Simulation summary

When the etch step (*O)Si(CH3)3 + HF(g) → (*O)SiF(CH3)2 + CH4(g) (HF replacing CH3) on SiO₂(101) (α-cristobalite) with a trimethylsilyl (TMS) coverage of 2.4 nm⁻², bound through O, and an OH coverage of 2.4 nm⁻² (in-plane supercell area: 1.63 nm2) is calculated with r2SCAN+rVV10, the Bader charge on the reacting Si atom in the transition state is 3.05 e, the Bader charge on the reacting C atom in the transition state is -0.63 e, the Bader charge on the reacting F atom in the transition state is -0.80 e and the Bader charge on the reacting H atom in the transition state is 0.43 e.